Computed values

With SCAN0, we obtain for greenockite (CdS) (uniaxial strain ε = +1.5% along [1-100]) a calculated Eg of 3.0 eV. Experimentally, unstrained CdS (greenockite, P63mc) has a band gap of 2.4 eV.

Calculations on AlGaSbBi in I212121 with r²SCAN0 yield a calculated Eg of 1.3 eV.